Calculated properties

Crystal & Space group & Method & Result \\
\hline
ThP$_4$O$_{12}$ & No. 2 & r2SCAN & elastic constant C$_{24}$ -4.9 GPa; elastic constant C$_{25}$ -0.8 GPa; elastic constant C$_{26}$ 0.4 GPa; elastic constant C$_{34}$ 0.1 GPa; elastic constant C$_{35}$ -4.9 GPa; elastic constant C$_{36}$ 0.7 GPa \\
Ca2YHfSb4 & P2/m & r²SCAN+rVV10 & interband contribution to ε$_2$ at 3 eV 6.2; interband contribution to ε$_2$ at 5 eV 9.7 \\
YTaC2 & Pnma & r2SCAN & average Bader charge of Y 1.86 e; average Bader charge of Ta 1.95 e; average Bader charge of C -1.90 e \\
Cs$_3$NaTi$_2$Cl$_9$ & No. 12 & r²SCAN+U+rVV10 & total magnetic moment per atom 0.00 μB/atom \\